DFT results

We ran PBEsol on cubic BaZrO3 (space group Pm-3m) (+2% biaxial strain in the (110) plane, other dimensions held) (remark: doubtful) and found that its total (electronic + ionic) dielectric constant is 96.2. In the lab, unstrained BaZrO3 (cubic perovskite, Pm-3m) shows a static permittivity of 43. When wurtzite MgTe (+1.6% biaxial strain in the (11-20) plane) is calculated with PBE, the total (electronic + ionic) dielectric constant is 8.1. In experiments on unstrained MgTe (β, wurtzite, P63mc), the static permittivity is 6.1. When Ge2 O8 Si1 Sn1 (space group Cmmm, orthorhombic) (-1.5% uniaxial strain along [100], other dimensions held) is calculated with PBEsol, the total (electronic + ionic) dielectric constant is 14.6. We ran LDA on InAlN$_2$ (indium aluminum nitride) (space group P3m1, trigonal) (remark: doubtful) and found that its total (electronic + ionic) dielectric constant is 10.4. When As1 F6 Rb1 (space group R-3, rhombohedral) is calculated with PBEsol, the total (electronic + ionic) dielectric constant is 5.8. We ran LDA on cubic SrTiO$_3$ (space group Pm-3m, cubic) (-1.2% uniaxial strain along [111]) and found that its total (electronic + ionic) dielectric constant is 588.5. Measurements on unstrained SrTiO3 (Pm-3m) find a static permittivity of 300 (microwave). When HgF2 (space group Fm-3m) (at 2.5 GPa) is calculated with PBE+D3(BJ) (remark: doubtful), the total (electronic + ionic) dielectric constant is 10.5. We ran PBEsol on GaN (gallium nitride) and found that its total (electronic + ionic) dielectric constant is 10.4. In experiments on it, the static permittivity is 9 (wurtzite). When rutile-type ZrO$_2$ is calculated with PBE, the total (electronic + ionic) dielectric constant is 41.1. Experimentally, ZrO2 (phase not stated) has a static permittivity of 25 (gate dielectric). When CdSe (cadmium selenide) (space group P6$_3$mc, hexagonal) (on the lattice of CdS) is calculated with PBEsol (remark: doubtful), the total (electronic + ionic) dielectric constant is 9.5. Experimentally, unstrained CdSe (P63mc) has a static permittivity of 9.53 (single crystal, 300 K, component for shear acoustic mode). We ran PBEsol on wurtzite ZnSe (space group P6$_3$mc, hexagonal) (remark: doubtful) and found that its total (electronic + ionic) dielectric constant is 10.0. Measurements on ZnSe (cubic, F-43m) find a static permittivity of 9 (293 K). We ran PBE on HfSnO4 (space group Cmmm) and found that its total (electronic + ionic) dielectric constant is 17.9. When Br1 Cl1 Li2 (space group P3m1, trigonal) (+1% biaxial strain in the (0001) plane) is calculated with PBEsol, the total (electronic + ionic) dielectric constant is 4.9. We ran PBE+D3(BJ) on ice VIII (H$_2$O) (+1% biaxial strain in the (001) plane) and found that its total (electronic + ionic) dielectric constant is 4.6. Experiment gives unstrained H2O (ice, P63/mmc) a static permittivity of 94 (271 K). When B3 ZnO is calculated with PBE (remark: doubtful), the total (electronic + ionic) dielectric constant is 12.0. In the lab, ZnO (P63mc) shows a static permittivity of 8.84 (300 K, for longitudinal acoustic mode). When CsBe2BO3F2 (space group R32) is calculated with PBE, the total (electronic + ionic) dielectric constant is 5.4.